DFT results

transition-state theory on RPBE//r2SCAN+rVV10 predicts that the etch step (*Si)SiF3 + H2O(g) → *SiH + SiF3(OH)(g) (H2O breaking the last Si-Si back bond; once the site has reacted with 2 HF) on Si(100)-(2×1) slab fully H-capped at the dimers, one H per dimer atom (1.18 nm² cell) (remark: r2SCAN+rVV10 missed its lab check on barriers) has a log10 of the rate of crossing the barrier in s⁻¹ (from the gas at 1 Torr, per free site, 25 °C) of -26.1, a log10 of the rate of crossing the barrier in s⁻¹ (from the gas at 1 Torr, per free site, 250 °C) of -13.9 and a log10 of the rate of crossing the barrier in s⁻¹ (from the gas at 1 Torr, per free site, 600 °C) of -7.3.